At the PBEsol on HSE06 geometries level, a boron-on-carbon substitution neighboring a hydrogen interstitial in 4H-SiC (4H polytype, charge -1, spin 1/2, on the quasi-cubic site of C, about Cs symmetry, nucleus: C with 4 Si at 1.87 to 1.89 Å, 3.4 Å from the atom with the most spin, mean of 2 alike) (remark: this charge is never the stable one) shows an isotropic HFCC for ¹³C of 34.9 MHz, a dipolar ¹³C hyperfine coupling constant T (A∥ = a_iso + 2T) of 0.33 MHz and a N↑ − N↓ in the atom's Voronoi cell of 0.008 electrons.
According to PBEsol on HSE06 geometries, indium at a substitutional site neighboring a carbon interstitial in Si-I (charge 0, spin 1/2, about Cs symmetry, nucleus: C with 3 Si at 1.80 to 1.83 Å, part of the defect and with the most spin) (remark: sensitive to the k-mesh; rough, as it's sensitive to the k-mesh) has an isotropic HFCC for ¹³C of 16.1 MHz and a dipolar ¹³C hyperfine coupling constant T (A∥ = a_iso + 2T) of 18.1 MHz.
At the r²SCAN on HSE06 geometries level, fluorine at a substitutional site in cubic diamond (C) (charge -2, spin 1/2, about Cs symmetry, nucleus: C with 3 C at 1.46 to 1.48 Å, with the most spin) (remark: in a test radical the isotropic part was over 25% off the all-electron value) shows an isotropic HFCC for ¹³C of 206 MHz and a dipolar ¹³C hyperfine coupling constant T (A∥ = a_iso + 2T) of 71.3 MHz.
According to DD-PBE0 on HSE06 geometries, a carbon-on-silicon substitution neighboring interstitial oxygen in α-quartz SiO2 (charge -1, spin 1/2, about C1 symmetry, nucleus: C with 4 O at 1.32 to 1.42 Å, part of the defect, 2.77 Å from the atom with the most spin) (remark: this charge is never the stable one) has an isotropic HFCC for ¹³C of -5.26 MHz, a dipolar ¹³C hyperfine coupling constant T (A∥ = a_iso + 2T) of 1.03 MHz and a N↑ − N↓ in the atom's Voronoi cell of -0.003 electrons.
At the HSE06 level, a carbon-on-oxygen substitution neighboring a hydrogen interstitial in monoclinic ZrO2 (charge 0, spin 1/2, on the O site with 3 Zr at a mean 2.09 Å, about C1 symmetry, nucleus: C with 1 H at 1.10 Å and 3 Zr at 2.20 to 2.33 Å, part of the defect and with the most spin) (remark: this charge is never the stable one) shows an isotropic HFCC for ¹³C of 50.2 MHz, a dipolar ¹³C hyperfine coupling constant T (A∥ = a_iso + 2T) of 62.9 MHz, a N↑ − N↓ in the atom's Voronoi cell of 0.686 electrons, a N_s↑ − N_s↓ in the atom's PAW sphere of 0.020 electrons and a l = 1 component of the spin population in the atom's PAW sphere of 0.357 electrons.
According to DD-PBE0 on HSE06 geometries, a carbon-on-silicon substitution neighboring a carbon-on-silicon substitution in beta-Si3N4 (charge +1, spin 1/2, about Cs symmetry, nucleus: C with 4 N at 1.46 to 1.53 Å, part of the defect, 1.46 Å from the atom with the most spin) has an isotropic HFCC for ¹³C of -30.8 MHz, a dipolar ¹³C hyperfine coupling constant T (A∥ = a_iso + 2T) of 2.06 MHz and a N↑ − N↓ in the atom's Voronoi cell of -0.011 electrons.